formula	space group	case	theory	remark	result
lanthanum molybdenum oxide (La3MoO7)	Cmcm	(110) surface, outermost layer a half layer of O, subsurface 3 O, from the bulk band edges	r2SCAN+U	-	CBM depth below vacuum 3.52 eV
Ta0.25Hf0.75B2	P6/mmm	randomly mixed alloy	r2SCAN	-	mixing energy per atom (ΔE_mix) -6.6 meV per atom; regular-solution interaction parameter -0.105 eV per shared site; mass density 11.5 g/cm^3; relative excess volume V^E/V_Vegard -0.3 %
cadmium zinc sulfide (CdZn4S5)	P3m1	Li dopant on a Zn site, 1b site (1/3, 2/3, 0.1)	r2SCAN with HSE06 band edges	further charges may be stable	no. of unpaired electrons for defect charge 0 1; no. of unpaired electrons for defect charge -1 0.00
ZnIn2Se2S2	P1	Zn vacancy	r2SCAN+rVV10 with HSE06 band edges	further charges may be stable	no. of unpaired electrons for defect charge +2 0.00; no. of unpaired electrons for defect charge 0 0.00; no. of unpaired electrons for defect charge -1 1; no. of unpaired electrons for defect charge -2 0.00